{"compound": "amorphous Ga-Zn oxide (Ga:Zn = 1:5)", "system": "Zn atom (neighbours O at 1.96, 1.97 and 2.22 Å; nearest metal Zn at 2.60 Å; 2.19 Å from the defect) with the most spin in its sphere at an O vacancy holding one H (charge 0; as H on metal; the missing O was bonded to 4 Zn; nearest metals Zn at 1.9 Å, Zn at 1.9 Å, Zn at 2.2 Å, Zn at 2.7 Å and Zn at 2.9 Å)", "method": "LAK on r2SCAN geometries", "remark": "not checked against measurements; a learned potential made the glass; it may ionize in a larger cell; the isotropic part lacks core polarization; this form is never the stable one in HSE06", "isotropic ⁶⁷Zn hyperfine coupling constant [MHz]": 350, "smallest-magnitude ⁶⁷Zn A-tensor principal component [MHz]": 338, "principal ⁶⁷Zn hyperfine coupling constant of intermediate magnitude [MHz]": 342, "⁶⁷Zn hyperfine tensor eigenvalue of greatest magnitude [MHz]": 370}
{"compound": "amorphous mixed oxide of indium, gallium and zinc in the atomic proportions 1:3:6", "system": "Zn atom (neighbours O at 1.85, 1.93, 1.95 and 2.00 Å; nearest metal Zn at 2.82 Å; 5.89 Å from the defect) at an O vacancy holding one H (charge 0; as H on metal; the missing O was bonded to 1 Ga and 3 Zn; nearest metals Zn at 1.5 Å, Ga at 2.0 Å, Zn at 2.5 Å, Ga at 3.1 Å and Zn at 3.1 Å)", "method": "r2SCAN meta-GGA", "remark": "not checked against measurements; a learned potential made the glass; the isotropic part lacks core polarization; this form is never the stable one in HSE06", "isotropic ⁶⁷Zn hyperfine coupling constant [MHz]": 10.5, "smallest-magnitude ⁶⁷Zn A-tensor principal component [MHz]": 9.4, "principal ⁶⁷Zn hyperfine coupling constant of intermediate magnitude [MHz]": 9.8, "⁶⁷Zn hyperfine tensor eigenvalue of greatest magnitude [MHz]": 12.2}
{"compound": "amorphous mixed oxide of indium, gallium and zinc in the atomic proportions 1:3:2", "system": "Zn atom (neighbours O at 1.90, 1.95 and 2.09 Å; nearest metal Zn at 2.82 Å; 1.38 Å from the defect) at an O vacancy with one H 3.6 Å away (charge 0; as H on metal; the missing O was bonded to 1 Ga and 3 Zn; the metals nearest to the vacant site are Zn at 1.4 Å, Ga at 1.8 Å, Ga at 3.2 Å, Zn at 3.4 Å and Ga at 3.6 Å)", "method": "r2SCAN meta-GGA", "remark": "not checked against measurements; a learned potential made the glass; the isotropic part lacks core polarization; this form is never the stable one in HSE06", "isotropic ⁶⁷Zn hyperfine coupling constant [MHz]": 152, "smallest-magnitude ⁶⁷Zn A-tensor principal component [MHz]": 144, "principal ⁶⁷Zn hyperfine coupling constant of intermediate magnitude [MHz]": 146, "⁶⁷Zn hyperfine tensor eigenvalue of greatest magnitude [MHz]": 166}
{"compound": "a-GaZnO (Ga:Zn = 2:1)", "system": "Zn atom (neighbours O at 1.89, 2.00, 2.00 and 2.11 Å; nearest metal Ga at 3.11 Å; 5.13 Å from the defect) at an O vacancy holding one H (charge 0; as H on metal; the missing O was bonded to 3 Ga; nearest metals Ga at 2.2 Å, Ga at 2.3 Å, Ga at 2.4 Å, Ga at 2.7 Å and Zn at 3.0 Å)", "method": "HSE06 on r2SCAN geometries", "remark": "not checked against measurements; a learned potential made the glass; the isotropic part lacks core polarization; this form is never the stable one in HSE06", "isotropic ⁶⁷Zn hyperfine coupling constant [MHz]": 14.5, "smallest-magnitude ⁶⁷Zn A-tensor principal component [MHz]": 14.1, "principal ⁶⁷Zn hyperfine coupling constant of intermediate magnitude [MHz]": 14.3, "⁶⁷Zn hyperfine tensor eigenvalue of greatest magnitude [MHz]": 15.0}